Within r2SCAN+U, SrCu₂O₃ [Cmmm] is found to have an E(trial's own order) − E(lowest order found, collinear or not) of 0.0 meV per magnetic atom, an energy gain of noncollinear order at fixed geometry of 0.0 meV per magnetic atom, a noncollinear stabilization energy relative to the most stable collinear configuration of 0.0 meV per magnetic atom, an E(lowest coplanar or collinear) − E(noncoplanar) of 0.0 meV per magnetic atom, an energy gain of the most stable spin configuration, collinear or otherwise, over ferromagnetic alignment of 167 meV per magnetic atom and a magnetisation with non-collinear order allowed of 0.00 T. MnGe [P213] was studied in DFT-r2SCAN, where its formation enthalpy equals -0.07 eV/atom. KAg2NbSe4 [Ama2] was studied in HSEsol, where its theoretical Eg (direct) equals 2.25 eV, its theoretical energy gap including spin-orbit interaction equals 2.21 eV, its density ρ equals 4.69 g cm⁻³ and its energy above the lowest-energy combination of other phases equals 15 meV per atom. Hf₅Ti₂B₂ [P2₁/m] was studied in DFT-r2SCAN, where its density ρ equals 10.88 g cm⁻³, its cohesive energy of the solid equals 6.32 eV/atom and its density of states at the Fermi level equals 0.55 per eV per atom. Ti₃Cr₃GaGe₂ [P6̄] was studied in DFT-r2SCAN, where its shear modulus of elasticity equals 79 GPa and its Young's modulus equals 186 GPa. Within r2SCAN+U, YTiF6 [P-1] is found to have a shear modulus of elasticity of 14 GPa and a Young's modulus of 25 GPa. Ni₄RhIn [P3m1] was studied in DFT-r2SCAN, where its largest local moment equals 0.80 μ_B, its saturation magnetization equals 0.43 T, its magnitude of the spin polarisation P at the Fermi energy equals 55 % and its FM stabilisation energy against the most favourable competing order equals 48 meV per magnetic atom. Within DFT-r2SCAN, BaHfAl [Pmmm] is found to have a volume of 34.7 Å^3/atom.